We ran HSE06-D3(BJ)//r2SCAN+rVV10 on the reaction Mo(cht)(CO)3 → Mo(cht)(CO)2* + CO (Mo(cht)(CO)3 = tricarbonyl(cycloheptatriene)molybdenum) at a full inhibitor layer of butylphosphonic acid (bound by BuPO3H2 + OH* → PC4H10O3* + H2O; 3.4 per nm²) on amorphous SiO2 with 4.1×10¹⁴ OH/cm² (1.45 nm² cell) (remark: not checked against measurements; from a constrained structure, not a true saddle; one patch of a glass that a learned potential made; the slab has a lower form) and found that its transition-state energy (relative to the separated reactants) is 3.33 eV, its activation barrier (from the adsorbed state) is 4.11 eV and its shift of the transition-state energy by the inhibitor (inhibited less uninhibited surface, each at its best site) is 2.76 eV.